DFT results

PBEsol gives the neutral V_Zn defect (12-fold site) in NaZn₁₃ (Fm3̄c) (28-atom cell, Zn-rich growth conditions) an E_f of 0.33 eV. LDA predicts that Mn₃ZnS₄ (Pm3̄m) has an excess enthalpy over a mechanical mixture of Fm3̄m MnS and Fm3̄m ZnS of 20.20 meV atom⁻¹, a Poisson's ratio from the Hill-averaged bulk and shear moduli of 0.271, an aggregate compressional wave velocity VP of 5.589 km/s, a S-wave velocity of the polycrystalline material of 3.131 km/s and a ΘD (elastic) of 426.1 K. PBE predicts that the (001) surface of GaCl2 (Pnna) (14.2 Å film) has an EA of 3.30 eV. HSE06 predicts that the (11-20) surface of Ga2Al3As5 (R3m) (8.1 Å film) has a calculated lowest direct bandgap of 2.189 eV. LDA predicts that the N_O defect in ordered Mg₀.₅Zn₀.₅O (R3̄m) (1/14 substitution) has a total magnetization of the cell of 1 μ_B and a largest local spin magnetic moment μ_spin of 0.175 μ_B. r2SCAN+D3(BJ) predicts that the neutral V_Mo defect (next to 4 S and 2 Se) in ordered MoS₀.₅Se₁.₅ (Imm2) (24-atom simulation cell) has an average nearest-neighbor outward relaxation at the defect site of 0.015 angstrom and a max. displacement of host atoms of 0.082 angstrom. PBEsol gives the neutral V_Si defect (site 3 of 4) in SnGe₇Si₄ (P3m1) (pure-element reservoirs, 48-atom supercell) an E_f of 1.51 eV. vdW-DF-cx predicts that the (101̄0) surface plane of ordered Ta₀.₅Nb₀.₅C (R3̄m) (slab thickness = 3.7 Å) has an E_vac − EF of 3.66 eV. PBE gives a (110) film of Fe (about 8 Å thick) a magnetization M of 2.48 Bohr magnetons per atom. PBE+D3(BJ) predicts that the (110) surface plane of rutile-type silicon(IV) oxide (slab thickness = 11.9 Å) has an EA of 3.91 eV. As measured, SiO2 (phase not stated) has an electron affinity of 0.9 eV. r2SCAN predicts that GaAl₂AsP₂ (Imm2) has a mean atomic volume of 21.2 Å3/atom. EAM (force field) gives the (110) surface of TiMo4 (I4/m) (15.0 Å film) a γ_surf of 2.60 J/m^2. PBE gives CaF2-type cobalt disilicide a DOS within ~0.2 eV of EF of 0.339 states/eV per atom and a mean magnitude of the group velocity on the Fermi surface of 7.533 10⁵ m/s. BLYP gives the (001) surface plane of Sc₂GaN₃ (I4/mmm) (slab thickness = 13.2 Å) an EA of 2.91 eV. PBE gives the (111) surface plane of Cu3Au-type Pt₃Mn (slab thickness = 9.1 Å) a γ_surf of 1.64 J/m^2. LDA predicts that P substituting for Ge in GeC7 (P-43m) (1 in 8) has a calculated largest energy gap near the Fermi level of 2.351 eV and a calculated energy separation between the highest filled and lowest empty states of 0.000 eV.